Computed values

a Hf3Sc gate on amorphous Al2O3 was studied in r2SCAN with HSE06 band edges (remark: a learned potential made the glass; doubtful), where its Schottky barrier Φp equals 4.68 eV.
P31c Si3N4(10-10) deposited on R3c ZnSnO3(11-20) was studied in r2SCAN+rVV10, where its work of separation per unit area equals 4.59 J m⁻², its smallest cross-interface atomic separation equals 1.63 Å and its dipole potential step across the interface equals 1.30 eV.
Within r2SCAN+rVV10 with HSE06 band edges, single-layer MoSe2 in contact with Sb(01-12) (remark: this method failed a lab check: a barrier's change between two contacts, against spectra) is found to have a Schottky barrier Φn of 0.533 eV and a Schottky barrier Φp of 1.27 eV.
the P-6c2 BaTiSi3O9(0001)/P-3m1 La2O3(0001) interface was studied in r2SCAN+rVV10 with HSE06 band edges, where its valence-band edge of BaTiSi3O9 above that of La2O3 equals -1.39 eV and its conduction-band edge of BaTiSi3O9 above that of La2O3 equals -1.59 eV.
R-3m Bi(01-12) deposited on Cmc21 Mg2PN3(100) was studied in r2SCAN+rVV10, where its smallest cross-interface atomic separation equals 2.98 Å and its dipole potential step across the interface equals 0.725 eV.
the P63/mmc InGaO3(0001)/P63mc ZnO(0001)A interface was studied in r2SCAN+rVV10 with HSE06 band edges, where its valence-band edge of InGaO3 above that of ZnO equals -0.288 eV and its conduction-band edge of InGaO3 above that of ZnO equals 0.487 eV.
Within DFT-r2SCAN, the (112) surface of HfCuGe2 [P4/nmm] is found to have a work function Φ of 4.56 eV.
Si0.625Ge0.375/Si on Si0.75Ge0.25(001) was studied in HSE06 with spin–orbit coupling, where its conduction-band edge of Si above that of Si0.625Ge0.375 equals -0.284 eV, its valence-band edge of Si0.625Ge0.375 above that of Si equals 0.269 eV, its calculated Eg(Si0.625Ge0.375) equals 0.976 eV and its calculated Eg(Si) equals 0.961 eV.
the Fm-3m Ba2MgWO6(111)/P42/mnm SnO2(101) interface, lattice match 2 was studied in r2SCAN+rVV10 with HSE06 band edges, where its valence-band edge of Ba2MgWO6 above that of SnO2 equals 1.45 eV and its conduction-band edge of Ba2MgWO6 above that of SnO2 equals 2.88 eV.
Within DFT-r2SCAN, a NbPt gate on amorphous ZrO2 (remark: a learned potential made the glass) is found to have a vacuum WF of the gate electrode with the dielectric removed of 4.05 eV and a work of separation W_sep without relaxation of 3.19 J m⁻².
Within r2SCAN+rVV10 with HSE06 band edges, Pnnm RuP2(001) on I-42d CuGaS2(101) is found to have a valence-band edge of RuP2 above that of CuGaS2 of 0.514 eV and a conduction-band edge of RuP2 above that of CuGaS2 of -0.624 eV.
P-4m2 CdZnTe2(112) [zincblende (110)] deposited on F-43m ZnTe(110) was studied in r2SCAN+rVV10, where its work of separation per unit area equals 0.839 J m⁻², its smallest cross-interface atomic separation equals 2.62 Å and its dipole potential step across the interface equals -0.0132 eV.
Pmmn CuTe(001) deposited on Pm-3m ScPt(111) was studied in r2SCAN+rVV10, where its work of separation per unit area equals 1.43 J m⁻², its smallest cross-interface atomic separation equals 2.91 Å and its Φ(CuTe) − Φ(ScPt) equals 1.84 eV.
P-4m2 InGaSb2(100) [zincblende (110)] deposited on P63/mmc MoSe2(0001) was studied in r2SCAN+rVV10, where its work of separation per unit area equals 0.242 J m⁻², its smallest cross-interface atomic separation equals 3.39 Å and its dipole potential step across the interface equals -0.104 eV.
Within r2SCAN+rVV10 with HSE06 band edges, the P4/nmm BaHCl(001)/Fd-3m Ge(100) interface is found to have a valence-band edge of BaHCl above that of Ge of -2.66 eV and a conduction-band edge of BaHCl above that of Ge of 1.10 eV.
Within DFT-r2SCAN, amorphous Zr0.8Sc0.2O1.9 on 4H-SiC (remark: a learned potential made the glass) is found to have a gate insulator density ρ_ins of 4.96 g/cm³ and an ion-clamped dielectric constant of the insulator of 4.43.
Within a dielectric-dependent hybrid with spin–orbit coupling, the AgTaO3/K0.5Na0.5SbO3 interface on GdScO3(001) (remark: this method failed a lab check: barrier for electrons) is found to have a conduction-band edge of K0.5Na0.5SbO3 above that of AgTaO3 of -2.08 eV.
I-42d CuGaTe2(110) deposited on F-43m InAs(110) was studied in r2SCAN+rVV10, where its work of separation per unit area equals 1.16 J m⁻², its smallest cross-interface atomic separation equals 2.35 Å and its dipole potential step across the interface equals 0.0883 eV.
Within r2SCAN+rVV10, monolayer ZrSe2 on Ta(100) (remark: the sheet didn't stay whole) is found to have an ideal work of separation (unrelaxed) of 2.85 J m⁻², an interlayer distance of 1.68 Å, a contact work function of 3.90 eV and a shift of the vacuum level caused by the 2D overlayer of 1.32 eV.
I4/mmm In(101) deposited on P-3m1 HfTe2(0001), lattice match 2 was studied in r2SCAN+rVV10, where its work of separation per unit area equals 0.485 J m⁻², its smallest cross-interface atomic separation equals 3.33 Å and its Φ(In) − Φ(HfTe2) equals -0.926 eV.
the P-421m BaSe3(101)/Pnma GeS(100) interface, lattice match 2 was studied in r2SCAN+rVV10 with HSE06 band edges, where its valence-band edge of BaSe3 above that of GeS equals -0.0978 eV and its conduction-band edge of BaSe3 above that of GeS equals 0.0710 eV.
Pnma LaYO3(100) on I-42d CuInSe2(110) was studied in r2SCAN+rVV10, where its work of separation per unit area equals 1.14 J m⁻², its smallest cross-interface atomic separation equals 1.96 Å and its dipole potential step across the interface equals -0.906 eV.
chalcopyrite zinc germanium phosphide [I-42d, No. 122] was studied in DFT-r2SCAN, where its misfit strain for the best symmetry-preserving match to Si(001) equals 0.0 %, its MCIA on the silicon (001) substrate for mismatch up to 2% equals 30 Å², its misfit strain ε on Si(001) (optimal simple match with symmetry preserved) equals 0.05 % and its misfit strain for the best simple lattice match to Si(001) equals 0.0 %.
Co2 Fe3 Ga3 [R3m, No. 160] was studied in DFT-r2SCAN, where its formation enthalpy equals -0.07 eV per atom.